Crystal & Symmetry & Functional & Remark & Result \\
\hline
C10H26O6P2Sn & P-1 & r2SCAN+rVV10 & - & C45 2.2 GPa; C46 1.1 GPa; C56 1.4 GPa \\
CoPd2 & C2/m & DFT (r2SCAN) & metallic, and in good metals electrons carry most of the heat & K/μ 3.08; longitudinal sound velocity v_L 4.82 km/s; S-wave velocity V_S 2.30 km/s; mean sound velocity v_m 2.58 km/s; Debye temperature T_D 320 K; minimum phonon thermal conductivity 0.91 W/(m K) \\
CuMg2Ca & P4/nmm & DFT (r2SCAN) & - & atomic volume 23.3 A^3/atom \\
Pd3ZrHf2 & P4/mmm & DFT (r2SCAN) & - & unscreened Drude plasma frequency ħω_p 4.93 eV; lowest unscreened intraband plasma energy over electric-field directions 2.89 eV; lowest plasmon frequency 11.88 eV; −ε′/ε″ (633 nm) 0.78; solar energy absorption of an opaque layer 36 %; visible light transmittance of a 10 nm film 44 % \\